F–Ne pair (neutral atoms, isolated), lowest-lying state found, unrestricted orbitals
functional: scalar-relativistic CCSD(T)
remark: unlike r2SCAN's
number of unpaired electrons (n_α − n_β) at r = 0.3 Å: 3
number of unpaired electrons (n_α − n_β) at r = 0.4 Å: 1

P–Ti pair (neutral atoms, isolated), lowest-lying state found, unrestricted orbitals
functional: scalar-relativistic Hartree-Fock
remark: unlike r2SCAN's
number of unpaired electrons (n_α − n_β) at r = 0.4 Å: 3
number of unpaired electrons (n_α − n_β) at r = 0.45 Å: 3
number of unpaired electrons (n_α − n_β) at r = 0.5 Å: 3
number of unpaired electrons (n_α − n_β) at r = 0.6 Å: 3
number of unpaired electrons (n_α − n_β) at r = 0.7 Å: 5
number of unpaired electrons (n_α − n_β) at r = 0.8 Å: 5

N–Ne pair (neutral atoms, isolated), lowest-lying state found, unrestricted orbitals
functional: scalar-relativistic r2SCAN
number of unpaired electrons (n_α − n_β) at r = 2.2 Å: 3
number of unpaired electrons (n_α − n_β) at r = 2.4 Å: 3
number of unpaired electrons (n_α − n_β) at r = 2.6 Å: 3

S–Ag pair (neutral atoms, isolated), lowest-lying state found, unrestricted orbitals
functional: scalar-relativistic r2SCAN
number of unpaired electrons (n_α − n_β) at r = 2 Å: 1
number of unpaired electrons (n_α − n_β) at r = 2.2 Å: 1

Ta–Bi pair (neutral atoms, isolated), lowest-lying state found, unrestricted orbitals
functional: scalar-relativistic Hartree-Fock
remark: unlike r2SCAN's
number of unpaired electrons (n_α − n_β) at r = 1.1 Å: 2
number of unpaired electrons (n_α − n_β) at r = 1.6 Å: 4
number of unpaired electrons (n_α − n_β) at r = 1.8 Å: 4

Li–K pair (neutral atoms, isolated), lowest-lying state found, unrestricted orbitals
functional: scalar-relativistic r2SCAN
number of unpaired electrons (n_α − n_β) at r = 1.2 Å: 0.00
number of unpaired electrons (n_α − n_β) at r = 1.3 Å: 0.00
number of unpaired electrons (n_α − n_β) at r = 1.4 Å: 0.00
number of unpaired electrons (n_α − n_β) at r = 1.5 Å: 0.00
number of unpaired electrons (n_α − n_β) at r = 1.6 Å: 0.00
number of unpaired electrons (n_α − n_β) at r = 1.8 Å: 0.00

an isolated pair of neutral Li and In atoms, lowest electronic state found, spin-unrestricted
functional: scalar-relativistic r2SCAN
number of unpaired electrons (n_α − n_β) at r = 0.35 Å: 2
number of unpaired electrons (n_α − n_β) at r = 0.4 Å: 2
number of unpaired electrons (n_α − n_β) at r = 0.45 Å: 2
number of unpaired electrons (n_α − n_β) at r = 0.5 Å: 2
number of unpaired electrons (n_α − n_β) at r = 0.6 Å: 2
number of unpaired electrons (n_α − n_β) at r = 0.7 Å: 2

Na–P pair (neutral atoms, isolated), lowest-lying state found, unrestricted orbitals
functional: scalar-relativistic ωB97M-V
remark: unlike r2SCAN's
number of unpaired electrons (n_α − n_β) at r = 0.15 Å: 0.00
number of unpaired electrons (n_α − n_β) at r = 1.6 Å: 0.00

Ca–Sr pair (neutral atoms, isolated), lowest-lying state found, unrestricted orbitals
functional: scalar-relativistic MP2
remark: unlike r2SCAN's
number of unpaired electrons (n_α − n_β) at r = 0.9 Å: 0.00
number of unpaired electrons (n_α − n_β) at r = 1.2 Å: 2
number of unpaired electrons (n_α − n_β) at r = 2.6 Å: 0.00
number of unpaired electrons (n_α − n_β) at r = 2.8 Å: 0.00

Fe–W pair (neutral atoms, isolated), lowest-lying state found, unrestricted orbitals
functional: scalar-relativistic r2SCAN
remark: spin-contaminated, so the true ground state's may differ
number of unpaired electrons (n_α − n_β) at r = 0.7 Å: 2
number of unpaired electrons (n_α − n_β) at r = 1.8 Å: 2
number of unpaired electrons (n_α − n_β) at r = 2 Å: 2

He–Si pair (neutral atoms, isolated), lowest-lying state found, unrestricted orbitals
functional: scalar-relativistic r2SCAN
number of unpaired electrons (n_α − n_β) at r = 1.2 Å: 2
number of unpaired electrons (n_α − n_β) at r = 1.3 Å: 2
number of unpaired electrons (n_α − n_β) at r = 1.4 Å: 2
number of unpaired electrons (n_α − n_β) at r = 1.5 Å: 2
number of unpaired electrons (n_α − n_β) at r = 1.6 Å: 2
number of unpaired electrons (n_α − n_β) at r = 1.8 Å: 2

He–Au pair (neutral atoms, isolated), lowest-lying state found, unrestricted orbitals
functional: scalar-relativistic r2SCAN
number of unpaired electrons (n_α − n_β) at r = 2.4 Å: 1
number of unpaired electrons (n_α − n_β) at r = 2.6 Å: 1
number of unpaired electrons (n_α − n_β) at r = 2.8 Å: 1

an isolated pair of neutral Fe and Au atoms, lowest electronic state found, spin-unrestricted
functional: scalar-relativistic r2SCAN
number of unpaired electrons (n_α − n_β) at r = 0.35 Å: 1
number of unpaired electrons (n_α − n_β) at r = 0.4 Å: 1
number of unpaired electrons (n_α − n_β) at r = 0.45 Å: 1
number of unpaired electrons (n_α − n_β) at r = 0.5 Å: 1
number of unpaired electrons (n_α − n_β) at r = 0.6 Å: 3
number of unpaired electrons (n_α − n_β) at r = 0.7 Å: 3

O–Zn pair (neutral atoms, isolated), lowest-lying state found, unrestricted orbitals
functional: scalar-relativistic r2SCAN
number of unpaired electrons (n_α − n_β) at r = 0.125 Å: 0.00
number of unpaired electrons (n_α − n_β) at r = 0.15 Å: 0.00
number of unpaired electrons (n_α − n_β) at r = 0.2 Å: 0.00
number of unpaired electrons (n_α − n_β) at r = 0.25 Å: 0.00
number of unpaired electrons (n_α − n_β) at r = 0.3 Å: 0.00
number of unpaired electrons (n_α − n_β) at r = 0.35 Å: 0.00

Li–Mo pair (neutral atoms, isolated), lowest-lying state found, unrestricted orbitals
functional: scalar-relativistic CCSD(T)
remark: unlike r2SCAN's
number of unpaired electrons (n_α − n_β) at r = 0.5 Å: 1
number of unpaired electrons (n_α − n_β) at r = 1.1 Å: 1
number of unpaired electrons (n_α − n_β) at r = 1.2 Å: 1
number of unpaired electrons (n_α − n_β) at r = 1.3 Å: 1
number of unpaired electrons (n_α − n_β) at r = 1.4 Å: 1

an isolated pair of neutral P and Lu atoms, lowest electronic state found, spin-unrestricted
functional: scalar-relativistic PBE0
remark: unlike r2SCAN's
number of unpaired electrons (n_α − n_β) at r = 1.2 Å: 0.00

Cu–Y pair (neutral atoms, isolated), lowest-lying state found, unrestricted orbitals
functional: scalar-relativistic CCSD(T)
remark: unlike r2SCAN's
number of unpaired electrons (n_α − n_β) at r = 1.8 Å: 0.00
number of unpaired electrons (n_α − n_β) at r = 2 Å: 0.00

an isolated pair of neutral B and Sb atoms, lowest electronic state found, spin-unrestricted
functional: scalar-relativistic r2SCAN
remark: spin-contaminated, so the true ground state's may differ
number of unpaired electrons (n_α − n_β) at r = 0.125 Å: 0.00

Ga–Rb pair (neutral atoms, isolated), lowest-lying state found, unrestricted orbitals
functional: scalar-relativistic r2SCAN
number of unpaired electrons (n_α − n_β) at r = 0.25 Å: 2
number of unpaired electrons (n_α − n_β) at r = 0.3 Å: 0.00
number of unpaired electrons (n_α − n_β) at r = 0.35 Å: 0.00
number of unpaired electrons (n_α − n_β) at r = 0.4 Å: 0.00
number of unpaired electrons (n_α − n_β) at r = 0.45 Å: 0.00
number of unpaired electrons (n_α − n_β) at r = 0.5 Å: 0.00

an isolated pair of neutral C and Sr atoms, lowest electronic state found, spin-unrestricted
functional: scalar-relativistic CCSD(T)
remark: unlike r2SCAN's
number of unpaired electrons (n_α − n_β) at r = 1.8 Å: 0.00

an isolated pair of neutral Mg and Sc atoms, lowest electronic state found, spin-unrestricted
functional: scalar-relativistic Hartree-Fock
remark: unlike r2SCAN's
number of unpaired electrons (n_α − n_β) at r = 2.6 Å: 1
number of unpaired electrons (n_α − n_β) at r = 2.8 Å: 1

Xe–Pt pair (neutral atoms, isolated), lowest-lying state found, unrestricted orbitals
functional: scalar-relativistic CCSD(T)
remark: unlike r2SCAN's
number of unpaired electrons (n_α − n_β) at r = 0.7 Å: 2

S–Tc pair (neutral atoms, isolated), lowest-lying state found, unrestricted orbitals
functional: scalar-relativistic MP2
remark: unlike r2SCAN's
number of unpaired electrons (n_α − n_β) at r = 0.9 Å: 1
number of unpaired electrons (n_α − n_β) at r = 1.6 Å: 1

an isolated pair of neutral H and Rb atoms, lowest electronic state found, spin-unrestricted
functional: scalar-relativistic r2SCAN
number of unpaired electrons (n_α − n_β) at r = 0.05 Å: 0.00
number of unpaired electrons (n_α − n_β) at r = 0.07 Å: 0.00
number of unpaired electrons (n_α − n_β) at r = 0.1 Å: 0.00
number of unpaired electrons (n_α − n_β) at r = 0.125 Å: 0.00
number of unpaired electrons (n_α − n_β) at r = 0.15 Å: 0.00
number of unpaired electrons (n_α − n_β) at r = 0.2 Å: 0.00